First-principles data

According to DFT (PBE), ScInN2 [R-3m] (+3.6% biaxial strain in the (0001) plane) has a strain energy E$_s$ of 37.54 meV atom⁻¹ and an average in-plane stress (tensile positive) of 12.62 GPa.